Computed values

Formula  Space group  Case  Method  Remark  DOS within ~0.4 eV of EF [states/eV per atom]
pyrite-type PtSb2  Pa-3  Cu substituting for Pt, 1 in 8  DFT-r2SCAN  -  0.230
titanium carbide  R-3m, no. 166  neutral Ti vacancy defect (VTi), 32-atom simulation cell, +3% equibiaxial strain parallel to (111)  DFT-r2SCAN  -  0.227
HfO₈Ti₂W  Pm, no. 6  Sc at the Ti position (ScTi) (site 1 of 2), 1 of 8 replaced  DFT-PBEsol  doubtful  0.174
CHfN₂Zr₂  P3m1, no. 156  -  rSCAN  -  0.269
Mo₂NbS₈W  P1, no. 1  -  PBE+D3(BJ)  doubtful  0.234
ordered Hf₀.₉Zr₀.₁  P-6m2, no. 187  neutral Hf vacancy defect (VHf) (site 5 of 5), 40-atom simulation cell  DFT-PBE  -  0.938
KO₃Sn  P4mm, no. 99  Pb at the Sn position (PbSn), with 25% lead  DFT-r2SCAN  doubtful  0.745
Al₆CoNi₃Ru₂  Cmmm, no. 65  -  AM05  -  0.427
CoNiSi4  P4/mmm  neutral Ni-on-Si antisite, 24-atom cell  RPBE  -  0.362
HfZr2NbTi4Si8  Pmm2  -  DFT-PBE  -  0.576
As₂BeGe  Cm, no. 8  -  DFT-PBE  -  0.076
AgCdCu  Cmcm, no. 63  -  PBE+D4  -  0.346